orthorhombic ZrAs2 (Pnma, orthorhombic), germanium substitutional on arsenic (7-fold site), 12.5% Ge substitution; PBE; lattice constant a: 6.796 Å; lattice constant b: 3.708 Å; lattice constant c: 9.193 Å; mean distance from the doped site to its 7 nearest neighbours: 2.872 Å; change in volume per atom: -0.296 %
hexagonal SiGe (P6_3mc, hexagonal), antimony substitutional on germanium (site 1 of 2), 1-in-16 replacement; PBEsol; lattice constant a: 3.947 Å; lattice constant c: 12.88 Å; mean distance from the doped site to its 4 nearest neighbours: 2.593 Å; change in volume per atom: 1.417 %
triclinic Ge6S2SeTe3 (P1, triclinic), arsenic substitutional on sulfur (site 1 of 2), 1-in-4 replacement; PBEsol; lattice constant a: 3.975 Å; lattice constant b: 6.822 Å; lattice constant c: 10.88 Å; mean distance from the doped site to its 3 nearest neighbours: 2.604 Å; change in volume per atom: -0.461 %
GeSb2SeTe3 (R3m); rVV10; lattice constant a: 4.288 Å; lattice constant c: 41.12 Å; density: 5.918 g/cm³; mean distance to the nearest neighbour: 2.979 Å; mean spacing of the layers: 13.71 Å
trigonal GaAlNAs (P3m1, trigonal), antimony substitutional on arsenic, 1-in-9 replacement; PBEsol; lattice constant a: 3.580 Å; lattice constant c: 6.037 Å; mean distance from the doped site to its 4 nearest neighbours: 2.541 Å; change in volume per atom: 1.609 %
rhombohedral Ga3In2Sb5 (R3m, rhombohedral), germanium substitutional on antimony (site 5 of 5), 5% Ge substitution; PBEsol; lattice constant a: 4.405 Å; lattice constant c: 54.55 Å; mean distance from the doped site to its 4 nearest neighbours: 2.526 Å; change in volume per atom: -1.323 %
HfSiTe (P4/nmm), I substituting for Te, 1 in 8; r2SCAN+D3(BJ); lattice constant a: 3.638 Å; lattice constant c: 10.04 Å; mean distance from the doped site to its 4 nearest neighbours: 2.990 Å; change in volume per atom: 1.390 %
triclinic LaBN2 (P-1, triclinic), carbon substitutional on nitrogen (site 5 of 6), 1-in-12 replacement; PBEsol; lattice constant a: 6.527 Å; lattice constant b: 6.886 Å; lattice constant c: 7.780 Å; mean distance from the doped site to its nearest neighbour: 1.512 Å; change in volume per atom: 0.798 %
Hg8S3Se3Te2 (P3m1); LDA; lattice constant a: 4.277 Å; lattice constant c: 28.14 Å
monoclinic InSc2Al2N5 (C2/m, monoclinic); PBE; lattice constant a: 10.40 Å; lattice constant b: 3.098 Å; lattice constant c: 7.575 Å; density: 5.125 g/cm³; mean distance to the nearest neighbour: 2.135 Å; mean distance from In to its 6 nearest neighbours: 2.295 Å
rhombohedral Cs2O (R-3m, rhombohedral); PBE; lattice constant a: 4.243 Å; lattice constant c: 22.57 Å; density: 3.989 g/cm³; mean distance to the nearest neighbour: 2.880 Å; shortest distance between two atoms: 2.880 Å; vs measured: a = 4.256, c = 18.99 Å (anti-CdCl2 type, single crystal, single-crystal X-ray diffraction), density 4.65 g/cm³
Co2NiSi6 (P-3m1), As substituting for Si (next to 1 Co and 3 Ni), 1 in 24; PBEsol; lattice constant a: 3.786 Å; lattice constant c: 9.224 Å; mean distance from the doped site to its 4 nearest neighbours: 2.339 Å; change in volume per atom: 1.070 %
SrCuNiAs2 (I-4m2); PBEsol; lattice constant a: 4.131 Å; lattice constant c: 10.34 Å; density: 6.771 g/cm³; mean distance to the nearest neighbour: 2.566 Å; shortest distance between two atoms: 2.403 Å
monoclinic ScAlN2 (C2/m, monoclinic); PBE; lattice constant a: 10.12 Å; lattice constant b: 3.048 Å; lattice constant c: 5.317 Å; density: 4.105 g/cm³; mean distance to the nearest neighbour: 2.107 Å; β of the conventional cell: 99.47 °
orthorhombic YSc4N5 (Immm, orthorhombic); PBE; lattice constant a: 3.243 Å; lattice constant b: 4.611 Å; lattice constant c: 16.26 Å
HfMoN2 (P-6m2), Na substituting for Hf, 1 in 9; r²SCAN; lattice constant a: 2.944 Å; lattice constant c: 5.776 Å; mean distance from the doped site to its 6 nearest neighbours: 2.363 Å; change in volume per atom: -0.592 %